First-principles data

With PBEsol ΔSCF on r2SCAN+rVV10 geometries, we obtain for a surface Si atom (bonded to 3 Si, and to C of the adsorbate; 0.5 Å below the adsorbate-free surface's top heavy atom) beside intact adsorbed W(CO)6 on adsorbate-free Si(100) with buckled Si-Si dimers in a p(2×2) arrangement (coverage 0.85 per nm²) (remark: its lab check passed, but had no case like this; at best metastable, as a reacted form is lower) a core-level Si 2p3/2 binding energy (from the vacuum level of the adsorbate-free surface, calibrated to one measured line) of 104.35 eV and a core-level Si 2p3/2 binding-energy shift (relative to the substrate's own line) of 0.01 eV.